Relaxed structures from a DFT study of the reaction SiH2I2* → SiH2I* + I* on Ru/Si-terminated CsCl-type RuSi(110) precovered with 7.2 Cl per nm²

They can include metastable forms and reference structures, such as a clean host or a free molecule. Learned potentials proposed many of the starting structures, and made any amorphous part.

A slab (Cl7Ru32Si32), relaxed in rev-vdW-DF2 with the first 32 atoms held:
71
Lattice="10.1525 0 0 -3.3842 9.5719 0 0 0 22.5" pbc="T T F"
Ru 0.846 1.196 6
Si 3.384 1.196 6
Ru 5.922 1.196 6
Si 8.46 1.196 6
Si 0 3.59 6
Ru 2.538 3.59 6
Si 5.076 3.59 6
Ru 7.614 3.59 6
Ru -0.846 5.982 6
Si 1.692 5.982 6
Ru 4.23 5.982 6
Si 6.768 5.982 6
Si -1.692 8.375 6
Ru 0.846 8.375 6
Si 3.384 8.375 6
Ru 5.922 8.375 6
Si 0 0 8.072
Ru 2.538 0 8.072
Si 5.076 0 8.072
Ru 7.614 0 8.072
Ru -0.846 2.393 8.072
Si 1.692 2.393 8.072
Ru 4.23 2.393 8.072
Si 6.768 2.393 8.072
Si -1.692 4.786 8.072
Ru 0.846 4.786 8.072
Si 3.384 4.786 8.072
Ru 5.922 4.786 8.072
Ru -2.538 7.179 8.072
Si 0 7.179 8.072
Ru 2.538 7.179 8.072
Si 5.076 7.179 8.072
Ru 0.863 1.184 10.082
Ru 5.925 1.22 10.059
Ru 2.538 3.591 10.088
Ru 7.591 3.602 10.06
Ru -0.845 5.973 10.081
Ru 4.206 6.017 10.092
Ru 0.85 8.341 10.072
Ru 5.888 8.391 10.068
Si 3.436 1.166 10.233
Si 8.444 1.185 10.152
Si -0.011 3.601 10.162
Si 5.062 3.607 10.19
Si 1.709 5.975 10.219
Si 6.759 5.984 10.153
Si -1.684 8.387 10.167
Si 3.348 8.41 10.266
Ru 9.3 2.345 12.071
Si 1.7 2.394 12.112
Ru 0.857 4.733 12.135
Ru 5.979 4.816 12.123
Si 0.037 7.214 12.144
Ru 7.617 7.163 12.068
Ru 7.672 0.038 12.183
Ru 4.282 2.395 12.161
Si 6.731 2.425 12.243
Ru -0.809 9.53 12.158
Si -1.662 4.762 12.325
Ru 2.537 7.151 12.259
Si 5.063 7.25 12.263
Si -3.344 9.55 12.32
Si 3.365 4.731 12.464
Si 5.037 0.032 12.93
Cl 7.923 1.659 14.219
Cl 6.061 6.404 14.207
Cl 1.163 0.082 14.326
Cl -0.557 4.912 14.322
Cl 3.713 3.582 14.383
Cl 2.612 6.836 14.602
Cl 4.902 0.287 15.006
